First-principles data

- monoclinic ZrO2, O vacancy, fourfold O site, charge +2: PBEsol (remark: a lower structure may have been missed; this charge state may not be the stable one) shortest vacancy–O distance 2.26 Å, d(vacancy–O) for the 2nd nearest O 2.31 Å, shortest vacancy–Zr distance 2.35 Å, d(vacancy–Zr) for the 2nd nearest Zr 2.37 Å, vacancy–Zr distance (3rd to 4th nearest Zr atoms) 2.41 Å, d(vacancy–O) for the 3rd closest O 2.48 Å